First-principles data

| Compound | Symmetry | Case | Theory | Result |
|---|---|---|---|---|
| Hg2Sb4O5Br4 | C2 | - | an independent-particle absorption spectrum (r2SCAN, shifted to HSE06's gap) | birefringence at 589 nm 0.297; refractive index at 589 nm 2.26; theoretical height of the onset of absorption above the band gap 0.04 eV |
| tungsten diselenide (WSe2) | P6_3/mmc, no. 194 | carriers: holes | a calculation of masses (PBEsol's bands fitted to HSE06's, with spin-orbit coupling) | assured complexity factor of the holes in HSE06 1; least vertical distance from the holes' band to the next, near its edge, in HSE06 0.63 eV |
| Ca2Ag2BiAs | P2_1/m, no. 11 | - | r²SCAN | energy of formation -0.74 eV per atom |
| CaPO3F | Cc | - | r²SCAN | theoretical band gap 6.24 eV |
| Hg2GeF6 | P-1, no. 2 | - | r²SCAN | density 6.50 g/cm³; energy above competing phases -28 meV/atom; cohesive energy 3.22 eV/atom |
| Rb2TlSbBr6 | Fm-3m | - | HSE06 | net moment 0.00 μB per atom |
| PbSbO2Br | Cmcm, no. 63 | - | r2SCAN+rVV10 | net moment 0.00 μB per atom |
| Pt3Sb | I4/mmm, no. 139 | - | r²SCAN | width of the hyperbolic range of photon energy 0.00 eV; chroma C* 3; lightness L* 84; redness a* -3; yellowness b* 1; least plasma energy over polarisations 1.13 eV |
| RbAcO2 | R-3m, no. 166 | - | HSE06 | net moment 0.00 μB per atom |
| aluminium oxybromide (AlOBr) | Pmmn, no. 59 | - | r²SCAN | energy of formation -2.35 eV per atom |
| Sr2C6P | P-3m1, no. 164 | - | r2SCAN+rVV10 | width of the clear window above the lowest plasmon 0.00 eV; width of the hyperbolic range of photon energy 1.02 eV; chroma C* 6; lightness L* 46; redness a* 2; yellowness b* -6 |
| potassium tetraperoxoniobate (K3Nb(O2)4) | I-42m, no. 121 | - | DD-r2SCANH with spin-orbit coupling | excess of the least direct gap over the band gap by DD-r2SCANH 0.15 eV |
| LiAcSb2Se | P4/nmm, no. 129 | wavelength: 1064, thickness: 10 | GGA-PBEsol | yellowness b* 27; chroma C* 27; share of sunlight that a flat surface absorbs 41 %; transmittance of daylight through a film 10 nm thick 65 %; width of the hyperbolic range of photon energy 1.97 eV; contrast of the reflectance between polarisations at 1064 nm 63 points |
| Ga3I2Br | Cm, no. 8 | - | r2SCAN+rVV10 | volume 33.5 Å³ per atom |
| PdCu2 | I4/mmm, no. 139 | - | GGA-PBEsol | energy of formation -0.09 eV per atom |
| K13S2 | R-3 | - | r²SCAN | energy of formation -0.42 eV per atom |